rSCAN gives trigonal MoHfSeTe3 (P3m1) (remark: doubtful: it includes the strain energy of another functional's geometry) an energy of formation of -0.67 eV/atom.

DFT-r2SCAN predicts that orthorhombic Al3AsSb2 (Imm2) has a mean electron mass of 0.36 m_e.